Simulation summary

Calculations on BaLaAu4 (#119) with r2SCAN yield a states at the Fermi level per eV per atom of its element (Ba 5d) of 0.61, a states at the Fermi level per eV per atom of its element (La 5d) of 1.10, a states at the Fermi level per eV per atom of its element (La 4f) of 0.13 and a states at the Fermi level per eV per atom of its element (Au 5d) of 0.061.

With r2SCAN, we obtain for Hf3Pd12Ag (#123) an energy of formation of -0.69 eV per atom.

With r2SCAN, we obtain for Rh4PdGa5 (#123) a shear modulus of 62.6 GPa, a Young's modulus of 170 GPa, a Poisson ratio of 0.36, a density of 10.5 g/cm³, a hydrostatic bulk modulus of 195 GPa and a universal anisotropy index of 0.32.

Calculations on C2S7Cl6 (#2) with r2SCAN yield a r2SCAN gap without the coupling of 3.02 eV.

With r2SCAN, we obtain for Pd6Al5 (Immm) (remark: metallic, and in good metals electrons carry most of the heat) a bulk over shear modulus of 3.60, a longitudinal sound speed of 5.14 km/s, a transverse sound speed of 2.31 km/s, a mean sound speed of 2.61 km/s, a Debye temperature of 316 K and a minimum lattice thermal conductivity of 0.90 W/(m K).

Calculations on IBrCl2 (P-1) with HSE06 yield a calculated band gap of 2.39 eV.

With HSE06, we obtain for CsSrAs (#62) a calculated band gap of 2.23 eV.

With r2SCAN, we obtain for Hf2CuZn16 (#160) an absorption of a small sphere in water (400 to 700 nm) of 10 μm²/μm³ and an absorption of a small sphere in water (700 to 1350 nm) of 4.9 μm²/μm³.

With r2SCAN, we obtain for NbV2Ru3 (#51) a net moment of 0.00 μB per atom.

Calculations on MoNiRu (#11) with r2SCAN yield an elastic constant (C11) of 448 GPa, an elastic constant (C12) of 172 GPa, an elastic constant (C13) of 222 GPa, an elastic constant (C22) of 484 GPa, an elastic constant (C23) of 196 GPa and an elastic constant (C33) of 401 GPa.

With r²SCAN+U, we obtain for LiTlPuCl5 (#15) a site moments (Pu) of 4.72 μB.

With r2SCAN, we obtain for CsTiF5 (Immm) an energy above hull of 72 meV/atom, a cohesive energy of 4.94 eV/atom and a density of 2.98 g/cm³.

Calculations on LiYbBO3 (#14) with r2SCAN yield a mean Bader basin volume (Li) of 2.9 Å³, a mean Bader basin volume (Yb) of 14.8 Å³, a mean Bader basin volume (B) of 1.6 Å³ and a mean Bader basin volume (O) of 14.9 Å³.

With r²SCAN+U, we obtain for Cd2Fe2O7 (#227) an effective density of valence states at 300 K of 7.1e+20 per cm³, a distance to the next valence band of its spin of 0.00 eV and a distance to the valence top of the other spin of 0.31 eV.

With r2SCAN, we obtain for SrTmCuSe3 (#63) a nearest neighbours (Cu–Se) of 2.44 Å, a nearest neighbours (Tm–Se) of 2.82 Å and a nearest neighbours (Sr–Se) of 3.11 Å.

With r²SCAN+U, we obtain for Ba2La2Cu2Fe2O11 (#99) a magnetisation of 0.29 T and a spin polarisation at Fermi level of 68 %.

Calculations on MgAg5Au4 (P-1) with r2SCAN yield a states at the Fermi level per eV per atom of its element (Ag 4d) of 0.040 and a states at the Fermi level per eV per atom of its element (Au 5d) of 0.074.

With r2SCAN, we obtain for MgIrGa (I4mm) an interband ε2 (0.5 eV) of 22, an interband ε2 (0.75 eV) of 15, an interband ε2 (1 eV) of 12, an interband ε2 (1.25 eV) of 11, an interband ε2 (1.5 eV) of 14 and an interband ε2 (2 eV) of 21.

Calculations on HfTi2Rh (#123) with r2SCAN yield a permittivity at 633 nm (ε1) of -4.7 and a permittivity at 633 nm (ε2) of 23.

Calculations on Na3Th2PaTe6 (C2/m) with r²SCAN+rVV10 yield an electrons per atom (filled shells, Th 6d) of 2.7, an electrons per atom (filled shells, Th 5f) of 0.5, a band centre from the Fermi level (filled shells, Th 5f) of -2.37 eV, an electrons per atom (filled shells, Pa 6d) of 2.6, an electrons per atom (filled shells, Pa 5f) of 1.9 and a band centre from the Fermi level (filled shells, Pa 5f) of -0.67 eV.

With r²SCAN+rVV10, we obtain for Gd2GeI2 (P-3m1) a bulk modulus of 27 GPa.

Calculations on K2GeOS2 (#12) with r²SCAN+rVV10 yield an electrons per atom (filled shells, O 2p) of 5.0, a band centre from the valence band top (filled shells, O 2p) of -3.03 eV, an electrons per atom (filled shells, S 3p) of 4.9 and a band centre from the valence band top (filled shells, S 3p) of -0.99 eV.

With r2SCAN, we obtain for PdPt2F9 (#5) an elastic constant (C46) of -8.1 GPa.

With r²SCAN+U shifted to the HSE06 gap, we obtain for Mg2Mn3O8 (#160) a refractive index at long wavelengths of 2.20, an electronic permittivity of 4.84, a refractive index at 589 nm of 2.31, a birefringence at long wavelengths of 0.194, a birefringence at 589 nm of 0.226 and a Abbe number of 15.